First-principles data

Calculations on the reaction Si-O + H2S → Si-SH + H-O of one molecule with one Si-O bond in organosilicate glass (SiCOH) with CH3/Si = 2/3 (Si$_{27}$C$_{18}$O$_{45}$H$_{54}$ model) (for one 1.63 Å Si–O bond chosen for its low-energy transition state, attacked Si coordinated by 4 O, leaving O by 2 Si, Si–O–Si angle 126°) with PBE0-D3(BJ) on r2SCAN+rVV10 geometries (remark: not checked against measurements; the glass is a bond-switching model) yield an insertion energy of the intact molecule from the gas phase to a site beside the bond in the empty glass of -0.37 eV.

Calculations on the reaction Si-N + CH3OH → Si-OCH3 + H-N of one molecule with one Si-N bond in hydrogenated silicon nitride glass (SiN:H, H atomic fraction 20%) represented by Si$_{44}$N$_{62}$H$_{26}$ (at one 1.79 Å bond picked for a low transition state and for a low product, with the attacked Si bonded to 1 H and 3 N, and the leaving N to 1 H and 2 Si at angles of 109° and 136° to the bond) with r2SCAN+rVV10 (remark: not checked against measurements; the glass is a bond-switching model; includes a lasting rearrangement of the glass) yield an insertion energy of the intact molecule from the gas phase to a site beside the bond in the empty glass of 0.10 eV.

With r2SCAN on r2SCAN+rVV10 geometries, we obtain for the reaction Si-N + HCl → Si-Cl + H-N of one molecule with one Si-N bond in amorphous SiOCN containing 11 atomic percent hydrogen (modeled as Si$_{40}$O$_{40}$N$_{18}$C$_{10}$H$_{14}$) (single typical bond, r = 1.74 Å, nearest neighbors 3 O + 1 N for the attacked Si and 1 H + 2 Si for the leaving N, θ = 107° and 139° to the bond at that N) (remark: not checked against measurements; the glass is a bond-switching model) an insertion energy of the intact molecule from the gas phase to a site beside the bond in the empty glass of -0.24 eV.

With rev-vdW-DF2 on r2SCAN+rVV10 geometries, we obtain for the reaction B-N + HF → B-F + H-N of one molecule with one B-N bond in amorphous SiBCN containing 8 atomic percent hydrogen (modeled as Si$_{28}$B$_{24}$N$_{54}$C$_8$H$_{10}$) (for a representative 1.46 Å bond between the B under attack (bound to 3 N) and the leaving-group N (bound to 1 B and 2 Si, at 81° and 83° to the bond)) (remark: not checked against measurements; the glass is a bond-switching model; this glass's gap and easiest reactions may be those of defects) an insertion energy of the intact molecule from the gas phase to a site beside the bond in the empty glass of 0.81 eV.